Simulation summary

crystal  space group  case  theory  remark  result
a shorted capacitor of polar (Pca21) Hf0.5Zr0.5O2 (001) between Mo(110) electrodes  -  8 cation planes thick, ordered alloy, bcc Mo strained to fit the film, abrupt single-domain model, polarization counted from cubic fluorite, with 1/6 O added for each outermost cation at its top interface, at the top electrode  TASK on r²SCAN+rVV10 geometries  the same calculation in r2SCAN+rVV10 missed its lab check; includes any change in the interface's bonding  electron barrier change ΔΦ_n upon polarization switching (away from the electrode minus toward it) -0.23 eV
wurtzite aluminum nitride  P6₃mc, #186  complex formed by a substitutional O impurity at the N site and a substitutional Hf impurity at the Al site, charge -1, spin 1/2, about Cs symmetry, nucleus: Al with 4 N at 1.88 to 1.89 Å, 5.32 Å from the atom with the most spin, mean of 2 alike  DD-PBE0 on HSE06 geometries  the isotropic part lacks core polarization  isotropic component of the aluminum-27 hyperfine interaction 19.4 MHz; b(²⁷Al) = (A_∥ − A_iso)/2 1.26 MHz
4H-SiC  P63mc  Mg on Si's site next to N on C's site, 4H polytype, charge +1, spin 1, on the hexagonal site of C and the quasi-cubic site of Si, about Cs symmetry  DD-PBE0 on HSE06 geometries  -  total spin population on the C atoms 1.81 electrons; total spin population on the Mg atoms 0.10 electrons; total spin population on the N atoms 0.01 electrons; total spin population on the Si atoms 0.09 electrons
SiFN(CH₃)₂ on Si/Ti-terminated Ti₅Si₃(0001)  -  -  r²SCAN+rVV10//rev-vdW-DF2  the same calculation in rev-vdW-DF2 missed its lab check; run without spin, with rev-vdW-DF2's change with spin added; the program warned about an electronic state  ΔE_f (references: CH₄(g), NH₃(g), SiH₄(g), HF(g), H₂(g)) -1.73 eV
amorphous indium gallium zinc oxide with an atomic ratio of In:Ga:Zn = 1:1:2  -  metal with a share of the trapped electrons at interstitial H (charge -1; with two electrons trapped on metals)  HSE06 ΔSCF on r²SCAN geometries  not checked against measurements; a learned potential made the glass; without the cell's charged background, about 0.2 eV higher per unit of positive charge; some sites may ionize in a larger cell; some sites aren't minima in HSE06; most sites include a lasting rearrangement of the glass; most sites are probably less stable than at charge +1  Ga 2p binding energy minus its mean value in the defect-free film (averaged over 8 Ga sites) -0.64 eV; lower end of the range of Ga 2p binding-energy shifts ΔE_b at 8 Ga sites (zero at the Ga mean of the film without defects) -0.81 eV; Ga 2p core-level shift (CLS) from the mean Ga 2p BE of the defect-free film, maximum across the 8 sites that are Ga -0.53 eV
hydroxylated α-Al₂O₃(0001) (15.3 bridging OH/nm²)  -  band of the umbrella of CH3 bonded to Al (the lower in wavenumber of 2 such; one mode per cell) at the reacting site after the step O-SiMe3* + Al2Me6 → O-Al2Me5* + SiMe4 (earlier: SiMe3(NMe2) binds at O-H and loses NMe2 as HNMe2), in-plane cell area of 1.4 nm²  DFT (PBEsol)  such values missed their lab check in r2SCAN+rVV10; the product may have lower forms  band position (harmonic approximation) 1027 cm⁻¹
amorphous indium gallium zinc oxide with an atomic ratio of In:Ga:Zn = 2:1:3  -  In atom (with a share of the trapped electrons; neighbours O at 2.20, 2.22, 2.23 and 2.48 Å; nearest metal Ga at 2.67 Å; 2.86 Å from the defect) at interstitial H (charge -1; as a hydroxyl; nearest metals In at 2.5 Å, In at 2.5 Å, Zn at 2.9 Å, In at 2.9 Å and Zn at 3.0 Å)  HSE06 ΔSCF on r²SCAN geometries  not checked against measurements; a learned potential made the glass; metals trap two of the electrons, and in HSE06 such forms are almost never as stable as charge +1; includes a lasting rearrangement of the glass; without the cell's charged background, about 0.2 eV higher per unit of positive charge  In 3d chemical shift in binding energy, referenced to the average of all In sites in the defect-free film -0.06 eV
gaseous AsCl2(NEtMe)  -  name: dichloro(ethylmethylamino)arsine  binary-encounter-Bethe (BEB) theory on G0W0 levels//ωB97X-D3(BJ)  not checked against measurements  ionization rate constant K_iz for Maxwellian electrons at T_e = 2 eV 5.1e-16 m³/s; ionization rate constant K_iz for Maxwellian electrons at T_e = 3 eV 4.4e-15 m³/s; ionization rate constant K_iz for Maxwellian electrons at T_e = 5 eV 2.9e-14 m³/s; ionization rate constant K_iz for Maxwellian electrons at T_e = 10 eV 1.5e-13 m³/s
reaction Ir(Me-amd)(CO)2* → Ir(Me-amd)(CO)* + CO* on Ir(111) precovered with 5.6 CO per nm²  -  1.61 nm² cell, Me-amd: N,N'-dimethylacetamidinate  optB88-vdW//rev-vdW-DF2  the same calculation in rev-vdW-DF2 missed its lab check on clean surfaces' barriers; the barrier may be too high, as the path starts above the reactants' lowest state  E_a from the adsorbed reactant 0.27 eV; transition-state energy referenced to the vapour-phase reactant -2.26 eV; transition-state destabilization relative to the clean surface, both energies referenced to the gas (positive = less stable) 0.95 eV
2H-tungsten diselenide  -  complex formed by a Se-site vacancy and a substitutional O impurity at the Se site, 2H polytype, at the measured lattice, charge 0, C3v symmetry, local vibrational mode: the highest of 2  RPBE  -  harmonic wavenumber ν̃ 549 cm⁻¹
the reaction AlF2* → AlF* + F* on Al-terminated Ni2Al3(10-11)  -  -  RPBE//rev-vdW-DF2  -  E_a from the adsorbed reactant 0.40 eV
one Cl atom on free-standing graphene with a single C vacancy whose 3 rim atoms are replaced by N  -  -  transition-state theory on RPBE-D3(0) on r²SCAN+rVV10 geometries  not checked against measurements; bonds of the sheet break open; the atom probably desorbs more easily than it passes; rough, by a factor of ten or more; no tunnelling  log10 of the rate constant in s⁻¹ for crossing the barrier through the sheet from the landing site at 25 °C -81.4; log10 of the rate constant in s⁻¹ for crossing the barrier through the sheet from the landing site at 400 °C -29.4
tetragonal polymorph of ZrO₂ (P42/nmc) with 6.25% of its cation sites taken by La and 6.25% by Ta  -  polar-phase (001) in-plane lattice, ε_∥ = -2%, this phase in its lowest-energy epitaxial orientation, single quasirandom Zr₂₈La₂Ta₂O₆₄ supercell  DFT-LDA  the same calculation in r2SCAN+rVV10 missed its lab check  energy above the polar Pca2_1 film -23.7 meV per formula unit
bare rutile TiO2(110)  -  ordered monolayer of the phosphonic acid C11H25O4P (R-PO(OH)2 → RPO3H* + H*, R = 11-hydroxyundecyl, H* on a surface anion), 3.49 molecules per nm², 2 per cell  BEEF-vdW on rev-vdW-DF2 geometries  not checked against measurements; sensitive to the slab's thickness; protons moved, so the layer isn't quite the equation's product  reaction energy per molecule relative to the uncoated surface and gas-phase molecules (negative = favorable) -2.52 eV
IrAl  Pm-3m  randomly placed Cl atoms on Ir sites, 11.8 per 100 lattice sites, or 24% of the Ir sites  DFT (PBEsol)  the lattice partly rebuilt itself on relaxing; a cell changed shape, which a film might not allow; not fully relaxed  ρ 10.1 g/cm^3; (V − V_perfect)/V_perfect at equal number of lattice sites (uncertainty ≥ 0.5 pp) 11.5 %
second intermediate in the aqueous cleavage of the Ge-Ge bond of Ge(OH)3-GeH3 (a cluster model of germanium) by acid hydrolysis with H3O⁺  -  3 further explicit waters, etchant at 1 mol/L, associative path; at this point: with the bond broken and a new group on the center  ωB97M-V/SMD//B3LYP-D4  -  net atomic charge of the germanium centre from intrinsic atomic orbitals 1.81 e; q_IAO(leaving Ge) -0.31 e
crystalline GaAs (F-43m) containing 6.25 Ca_Ga impurities per hundred Ga sites (1.4×10²¹ cm⁻³)  -  neutral dopants in a periodic supercell, undoped r2SCAN lattice parameters, without SOC  r2SCAN meta-GGA  the same calculation in HSE06 missed its lab check  shift of the absorption edge to higher energy 0.581 eV
argutite (germanium dioxide)  -  substitutional W impurity at the Ge site, total spin moment of 0 μB in the +2 charge state and 1 μB in the +1 charge state  HSE06 hybrid DFT  such barriers missed their lab check, and real ones can be far lower  electron capture barrier E_b (classical, CCD, initial charge state q = +2) 0.56 eV; ΔE_b for e⁻ capture (Marcus), initial charge state +2 0.56 eV; height of the crossing point above the initial-state minimum in the configuration coordinate diagram, hole capture at q = +1 0.13 eV; Marcus barrier for valence-band hole capture by the +1 charge state 0.12 eV
Ga replacing As near the interface of Al₂O₃ on As-terminated GaAs(001)  -  3.4 Å into the GaAs from interface 2, the lower As-terminated (001) face of GaAs against Al2O3, at a site bonded to 4 Ga, Fermi level at the VBM of GaAs, against α-Ga and grey As  HISS  one site in one model; not converged with the cell's size; a hybrid's energy for a metal is a doubtful reference; not checked against measurements  formation energy, charge state 0 2.34 eV
HfO2  Pca21  Mg on Hf's site next to Sc on Hf's site, in its lowest form at each charge  HSE06 hybrid DFT  the pair may not be bound; its two charges lie on unlike sites or axes; not checked against measurements  thermodynamic transition level ε(-1/-3) relative to the valence band maximum at a hydrostatic volumetric strain of -1.5% 1.727 eV; thermodynamic transition level ε(-1/-3) relative to the valence band maximum at a hydrostatic volumetric strain of +1.5% 1.684 eV; ε(-1/-3) − E_VBM at -2% biaxial (001) strain 1.771 eV; ε(-1/-3) − E_VBM at +2% biaxial (001) strain 1.613 eV; defect level E(-1/-3) − E_v, uniaxially stressed along [100] to -1% strain 1.726 eV; defect level E(-1/-3) − E_v, uniaxially stressed along [100] to +1% strain 1.681 eV
the reaction SiHCl3* → SiHCl2* + Cl* on Co/Si-terminated CoSi(100) precovered with 20.5 Co per nm²  -  1.17 nm² cell  optB88-vdW//rev-vdW-DF2  not checked against measurements; it may split as it lands; an adsorbed state may be short-lived  ΔE of reaction with adsorbates at infinite separation -2.24 eV
gas-phase dissociative ionization e⁻ + Sb(SiMe3)Cl2 → Sb(SiMe3)Cl + Cl⁺ + 2 e⁻  -  -  ωB97M-V//ωB97X-D3(BJ)  not checked against measurements  thermochemical threshold at 0 K 16.33 eV
hydrolysis of the Si–N bond in the silicon nitride cluster model SiF₃-N(SiH₃)₂ by water in aqueous solution  -  1 further explicit water, in pure water, associative path  ωB97M-V/SMD//B3LYP-D4  this method missed its lab check; the vibrations don't confirm a saddle  ΔE‡_el (separated reactants → TS1, Si-O bond formation) -18.1 kJ/mol
Ta₄N₃  I4/mmm, #139  substitutional Be impurity at the N site, vacancy-ordered rock-salt structure, lowest-energy inequivalent site  PBEsol on r²SCAN geometries  not checked against measurements  Be impurity formation energy, referenced to bulk Be and N₂ 3.94 eV
hexagonal La2O3  P-3m1  N on O's site next to Sr on La's site, charge +3, spin 1/2, on the O site with 4 La at a mean 2.39 Å, about C1 symmetry, nucleus: O with 3 La at 2.36 to 2.40 Å and 1 Sr at 2.42 Å, 3.18 Å from the atom with the most spin  HSE06 hybrid DFT  -  isotropic part of the ¹⁷O hyperfine tensor -1.25 MHz; anisotropic ¹⁷O hyperfine coupling constant b (A∥ = a + 2b) -1.05 MHz; eQV_zz/h at the ¹⁷O nucleus 0.67 MHz; EFG asymmetry parameter η 0.59; net unpaired spin inside the atomic Voronoi polyhedron 0.005 electrons; net p-electron spin within the atom's projector augmented-wave sphere 0.004 electrons
zinc-blende InP  F-43m  O on P's site next to S on P's site, charge +1, spin 1/2, about Cs symmetry, nucleus: O with 4 In at 2.30 to 2.31 Å, part of the defect, 2.31 Å from the atom with the most spin  HSE06 hybrid DFT  this charge is never the stable one  isotropic part of the ¹⁷O hyperfine tensor -337 MHz; anisotropic ¹⁷O hyperfine coupling constant b (A∥ = a + 2b) -1.34 MHz; eQV_zz/h at the ¹⁷O nucleus -0.18 MHz; EFG asymmetry parameter η 0.47; net unpaired spin inside the atomic Voronoi polyhedron 0.101 electrons; l = 0 projected spin population in the atom's PAW sphere 0.035 electrons
rhombohedral barium titanate  -  substitutional Mo impurity at the Ti site  HSE06 hybrid DFT  -  zero-phonon line energy E_ZPL for capture of a hole by the defect with charge +1 2.60 eV; Franck–Condon relaxation energy on hole trapping by the +1 charge state 1.09 eV; mean energy of the phonons coupled to hole capture by a centre of charge +1 78 meV; Huang–Rhys factor S (lower bound, hole capture, q = +1) 14.0; crossing-point barrier for nonradiative multiphonon hole capture by the center in charge state +1 0.52 eV; emission peak energy for radiative hole capture in charge state +1 1.51 eV
unsupported 6-cation-layer ZrO₂ (1̄11) slab cleaved from the monoclinic P21/c phase  -  with 2 H2O taken up on each face, doped with 1 La for Zr and 1 interstitial H per 44 Å² cell, dopants in the outermost cation layer  one-shot HSE06 on r²SCAN+rVV10 orbitals and geometries  not checked against measurements  ΔE_sol (host + hexagonal La₂O₃ + H₂O → doped host + monoclinic ZrO₂) -0.679 eV per La
W substituting for Si at the coincidence interface of Si-terminated CoSi2(111) with two sheets of graphene  -  one solute atom per 1.10 nm², matched at 3:7 surface cells, rotated by 10.9°, graphene strained by 0.1% and 0.1%  r²SCAN+rVV10  not checked against measurements; an idealized interface, with no sites tried inside the graphene  minimum segregation energy over all sites, relative to a substitutional site in bulk CoSi₂ (negative if bound) -0.26 eV
zinc-blende GaP  F-43m  Pt on Ga's site, net spin 2 μB at charge +1 and 3 μB at charge 0  HISS  the spin is unsure; such values missed their lab check  PL band width W(0 K) for electron capture by the +1 state 0.15 eV
the gas-phase addition WOCl4 + HCOOH → W(HCOO)(OH)Cl4  -  -  PBE0-D3(BJ)//ωB97X-D3(BJ)  not checked against measurements  298 K reaction enthalpy 30.2 kJ/mol
gaseous Zn(OMe)2  -  name: dimethoxozinc  binary-encounter-Bethe (BEB) theory on G0W0 levels//ωB97X-D3(BJ)  not checked against measurements  ionization rate constant K_iz for Maxwellian electrons at T_e = 2 eV 2.5e-16 m³/s; ionization rate constant K_iz for Maxwellian electrons at T_e = 3 eV 2.1e-15 m³/s; ionization rate constant K_iz for Maxwellian electrons at T_e = 5 eV 1.4e-14 m³/s; ionization rate constant K_iz for Maxwellian electrons at T_e = 10 eV 7.6e-14 m³/s